HSE predicts that tetragonal Li2ScSbO (P4/mmm) has a computed energy band gap of 0.00 eV.